Calculated properties

r2SCAN predicts that Ta4Mo5 (I4/mmm) has a calculated band gap including spin-orbit coupling of 0.00 eV.
r²SCAN+rVV10 predicts that Y4PtTeSe2 (P2/m) has a calculated band gap including spin-orbit coupling of 0.00 eV.